Computed values

compound	space group	case	method	result
Al₃Sc	#221	randomly distributed substitutional Ge on Al sites, 12.0 per 100 lattice sites, or 16% of the Al sites	r²SCAN on PBEsol geometries	approximate relative contribution of scandium to the PDOS at EF 57 %; approximate relative contribution of aluminum to the PDOS at EF 29 %; approximate relative contribution of germanium to the PDOS at EF 14 %
Ru	#194	randomly distributed substitutional Sb on Ru sites, 3.1 per 100 lattice sites	r²SCAN on PBEsol geometries	approximate relative contribution of ruthenium to the PDOS at EF 100 %; approximate relative contribution of antimony to the PDOS at EF 0.0 %